Simulation summary

Crystal, Symmetry, Case, Method, "HSE06 band gap of the underlying bands, including spin–orbit coupling [eV]"
Cu7 Na1 Se8 Ti2, No. 115, "temperature: 300, bands: hse06, carriers: electrons, doping: 19", r2SCAN's bands fitted to HSE06's (with spin-orbit coupling), 2.20
S1 Te8, No. 5, "temperature: 600, bands: hse06, carriers: holes, doping: 19", r2SCAN's bands fitted to HSE06's (with spin-orbit coupling), 0.47